orthorhombic Fe-Pt-Cu compound FePt2Cu in Pmmm, No. 47, uniaxially strained by -2% along [010] / CHGNet 0.3.0 (machine-learned potential) / strain energy 0.597 meV per atom / uniaxial stress (tension positive) -0.681 GPa
cubic Al in Fm-3m, No. 225 / r²SCAN / C44 48.68 GPa / Poisson's ratio (Voigt–Reuss–Hill average) 0.294 / longitudinal wave velocity of the polycrystalline aggregate 7.346 km s⁻¹ / polycrystalline shear wave velocity 3.970 km s⁻¹ / θD^el 525.0 K [measured: C44 28.5 GPa (single crystal, 293 K, ultrasonic), Poisson's ratio 0.33 (fcc), longitudinal speed of sound 6300 m/s, or 6.3 km/s (mean value), transverse speed of sound 3.1 km/s (273 K), Debye temperature 398 K (fcc)]